Within r²SCAN+rVV10, Na7In3Se8 (#2) is found to have an electron effective mass m* of 0.22 mₑ.
Within r2SCAN meta-GGA, Zn5Ga (Amm2) is found to have a formation energy per atom of 0.1 eV per atom.